Simulation summary

monoclinic ZrO₂ [#14], complex formed by a substitutional Si impurity at the Zr site and a substitutional Cl impurity at the O site (Si(Zr)–Cl(O)), O site (3 × Zr, 2.05–2.16 Å), q = +1 by r2SCAN meta-GGA (remark: such values missed their lab check, which had only other elements) => initial-state Zr 3d binding-energy shift from the perfect crystal (one atom 3.2 Å from the defect's centre, the lower in value of 2 sorts there) 0.22 eV, initial-state Zr 3d binding-energy shift from the perfect crystal (one atom 3.2 Å from the defect's centre, the higher in value of 2 sorts there) 0.29 eV, initial-state Zr 3d binding-energy shift from the perfect crystal (one atom 3.3 Å from the defect's centre) 0.04 eV, initial-state Zr 3d binding-energy shift from the perfect crystal (one atom 3.5 Å from the defect's centre) 0.23 eV, initial-state Zr 3d binding-energy shift from the perfect crystal (one atom 4.0 Å from the defect's centre) 0.12 eV
hafnium zirconium oxide HfZrO₄ [#7], complex formed by an O self-interstitial and a substitutional Ta impurity at the Hf site (Oᵢ–Ta(Hf)), polar orthorhombic, layer-by-layer Hf/Zr ordering on (001), defect charge -1 by r2SCAN meta-GGA (remark: such values missed their lab check, which had only other elements) => initial-state Zr 3d binding-energy shift from the perfect crystal (one atom 2.5 Å from the defect's centre) -0.03 eV, initial-state Zr 3d binding-energy shift from the perfect crystal (one atom 2.7 Å from the defect's centre) 0.05 eV, initial-state Zr 3d binding-energy shift from the perfect crystal (one atom 3.0 Å from the defect's centre) -0.01 eV, initial-state Zr 3d binding-energy shift from the perfect crystal (one atom 5.5 Å from the defect's centre) -0.19 eV